Calculated properties

## RhF₆* → RhF₅* + F* on Rh(111) precovered with 7.9 CO/nm², 1.01 nm² cell
harmonic transition-state theory on rev-vdW-DF2 results
remark: this method missed its lab check on clean surfaces' barriers; may be too fast, as any rise to the separated fragments isn't counted
log10(kf/s⁻¹) at 200 °C: 5.4
log10(kf/s⁻¹) at 300 °C: 6.8
log10(kf/s⁻¹) at 400 °C: 7.7

## dissociation of Ru(CH₃CH(CH₂)CH₃)Cl₃* into RuCl₃* and CH₃CH(CH₂)CH₃* on Al/Ru-terminated RuAl(110)
harmonic transition-state theory on rev-vdW-DF2 results
remark: this method missed its lab check on barriers
log10(kf/s⁻¹) at 200 °C: 5.5
log10(kf/s⁻¹) at 300 °C: 6.9
log10(kf/s⁻¹) at 400 °C: 8.0
log10 of the reverse rate coefficient in s⁻¹ per surface site at 300 °C, for unit coverages of the reacting species: 9.2

## the reaction N2O* → NO* + N* on Mo(110) precovered with 2.3 (EtCp) per nm², 1.75 nm² cell
harmonic transition-state theory on optB88-vdW//rev-vdW-DF2 results
remark: the same calculation in rev-vdW-DF2 missed its lab check on clean surfaces' barriers; an adsorbed state may be short-lived; it may split as it lands
log10(kf/s⁻¹) at 200 °C: 7.6
log10(kf/s⁻¹) at 300 °C: 8.6
log10(kf/s⁻¹) at 400 °C: 9.3

## reaction Al(acac)I* → AlI* + acac* on Al-terminated NiAl(100), acac: acetylacetonate
harmonic transition-state theory on rev-vdW-DF2 results
remark: this method missed its lab check on barriers
log10(kf/s⁻¹) at 200 °C: 4.1
log10(kf/s⁻¹) at 300 °C: 5.8
log10(kf/s⁻¹) at 400 °C: 7.0
log10 of the reverse rate coefficient in s⁻¹ per surface site at 300 °C, for unit coverages of the reacting species: 5.6

## the reaction Hf(N(CH3)2)4(NH)* + H* → Hf(N(CH3)2)3(NH)* + HN(CH3)2* on Hf/N-terminated HfN(100)
harmonic transition-state theory on r²SCAN+rVV10//rev-vdW-DF2 results
remark: the same calculation in rev-vdW-DF2 missed its lab check on barriers; a much lower path may exist
log10 of the forward rate constant in s⁻¹ at 200 °C, per site at unit coverages: -10.9
log10 of the forward rate constant in s⁻¹ at 300 °C, per site at unit coverages: -6.7
log10 of the forward rate constant in s⁻¹ at 400 °C, per site at unit coverages: -3.8
log10 of the reverse rate coefficient in s⁻¹ per surface site at 300 °C, for unit coverages of the reacting species: -2.6

## reaction Cu(dmap)2* + H* → Cu(dmap)* + Hdmap* on Al-terminated θ-CuAl2(001), Hdmap: 1-dimethylamino-2-propanol, dmap: 1-dimethylamino-2-propoxide
harmonic transition-state theory on optB88-vdW//rev-vdW-DF2 results
remark: the same calculation in rev-vdW-DF2 missed its lab check on barriers; a bond is so stretched that an adsorbate may be little more than its pieces
log10 of the forward rate constant in s⁻¹ at 200 °C, per site at unit coverages: -1.9
log10 of the forward rate constant in s⁻¹ at 300 °C, per site at unit coverages: 0.8
log10 of the forward rate constant in s⁻¹ at 400 °C, per site at unit coverages: 2.6

## the reaction Ir(CH2CHCH2)3* + O* → Ir(CH2CHCH2)2(CH2CHCH)* + OH* on Ir(111) precovered with 5.0 O per nm², 1.61 nm² cell
harmonic transition-state theory on rev-vdW-DF2 results
remark: this method missed its lab check on clean surfaces' barriers; the barrier may be too high, as the path starts above the reactants' lowest state; may be too fast, as any rise to the separated fragments isn't counted
log10 of the forward rate constant in s⁻¹ at 200 °C, per site at unit coverages: 1.2
log10 of the forward rate constant in s⁻¹ at 300 °C, per site at unit coverages: 3.3
log10 of the forward rate constant in s⁻¹ at 400 °C, per site at unit coverages: 4.7

## N₂O(a) → NO(a) + N(a) on Ru(0001) precovered with 1.3 hexafluoroacetylacetonato ligands/nm², 1.59 nm² cell, hfac: hexafluoroacetylacetonate
harmonic transition-state theory on optB88-vdW//rev-vdW-DF2 results
remark: the same calculation in rev-vdW-DF2 missed its lab check on clean surfaces' barriers
log10(kf/s⁻¹) at 200 °C: 12.0
log10(kf/s⁻¹) at 300 °C: 12.2
log10(kf/s⁻¹) at 400 °C: 12.3
log10 of the reverse rate coefficient in s⁻¹ per surface site at 300 °C, for unit coverages of the reacting species: -8.0
log10 γ (reaction probability per gas-phase collision with the surface, no blocking by the layer, 300 °C): 0.0

## reaction Al(CH₃)Cl₂* → AlCl₂* + CH₃* on Al-terminated D0₂₃-ZrAl₃(110)
harmonic transition-state theory on rev-vdW-DF2 results
remark: this method missed its lab check on barriers
log10(kf/s⁻¹) at 200 °C: 8.9
log10(kf/s⁻¹) at 300 °C: 9.5
log10(kf/s⁻¹) at 400 °C: 9.9
log10 of the reverse rate coefficient in s⁻¹ per surface site at 300 °C, for unit coverages of the reacting species: 11.7
log10 of the reactive uptake coefficient per gas-surface collision at T = 300 °C: 0.0

## the reaction CH* → C* + H* on Al-terminated Al3Ti(110) precovered with 10.7 C per nm², 1.4 nm² cell
harmonic transition-state theory on r²SCAN+rVV10//rev-vdW-DF2 results
remark: the same calculation in rev-vdW-DF2 missed its lab check on clean surfaces' barriers; the surface itself rearranges; the layer rearranges into a lower form than its reference; an adsorbed state may be short-lived; the layer has a lower arrangement that the search missed; counts from the reactant's rearranged layer; may include a further rebuilding of the surface
log10(kf/s⁻¹) at 200 °C: -0.9
log10(kf/s⁻¹) at 300 °C: 1.5
log10(kf/s⁻¹) at 400 °C: 3.3

## MoSi₂(112) surface reaction MoF₆* → MoF₅* + F* (tetragonal structure, Si-terminated slab, 14.5 at./nm² of preadsorbed F), 1.24 nm² cell
harmonic transition-state theory on optB88-vdW//rev-vdW-DF2 results
remark: the same calculation in rev-vdW-DF2 missed its lab check on clean surfaces' barriers; the surface itself rearranges; the layer rearranges into a lower form than its reference; it may split as it lands; the layer has a lower arrangement that the search missed; counts from the reactant's rearranged layer; the top may be too high, as its layer is in a higher form than the reactant's; may include a further rebuilding of the surface; no saddle was found on the path
log10(kf/s⁻¹) at 200 °C: 11.9
log10(kf/s⁻¹) at 300 °C: 12.1
log10(kf/s⁻¹) at 400 °C: 12.3

## step TiF₄* + H* -> TiF₃* + HF* on Si-terminated C54 TiSi₂(111) at 17.6 H per nm² precoverage, 1.36 nm² cell
harmonic transition-state theory on RPBE//rev-vdW-DF2 results
remark: the surface itself rearranges; the layer has a lower arrangement that the search missed; the barrier may be too high, as the path starts above the reactants' lowest state; the layer rearranges into a higher form than its reference, and a lower one may exist; the search may have missed a lower arrangement of the layer; may include a further rebuilding of the surface; a lower path, on which other bonds change too, may exist; the barrier may be too low, as DFT didn't follow the whole path; may be too fast, as any rise to the separated fragments isn't counted
log10 of the forward rate constant in s⁻¹ at 200 °C, per site at unit coverages: -21.8
log10 of the forward rate constant in s⁻¹ at 300 °C, per site at unit coverages: -16.0
log10 of the forward rate constant in s⁻¹ at 400 °C, per site at unit coverages: -11.8

## elementary step CH₂CCHC* → CH₂CCC* + H* at the Co/Si-terminated (110) surface of CoSi₂
harmonic transition-state theory on optB88-vdW//rev-vdW-DF2 results
remark: the same calculation in rev-vdW-DF2 missed its lab check on barriers
log10(kf/s⁻¹) at 200 °C: 3.4
log10(kf/s⁻¹) at 300 °C: 5.2
log10(kf/s⁻¹) at 400 °C: 6.4
log10 of the reverse rate coefficient in s⁻¹ per surface site at 300 °C, for unit coverages of the reacting species: 8.7